DFT results

Q: What does rSCAN give for Al3PtTaTi in No. 164 (P-3m1 ordering, 62% unlike pairs) (remark: doubtful: it includes the strain energy of another functional's geometry)?
A: The total energy with respect to the P63mc-ordered phase is -7.575 meV atom⁻¹.

Task: estimate the PET-OMat-S (machine-learned potential) result for Al2GaSb3 in No. 156 (P3m1 ordering, 33% unlike pairs).
Answer: total energy with respect to the P63mc-ordered phase -0.142 meV atom⁻¹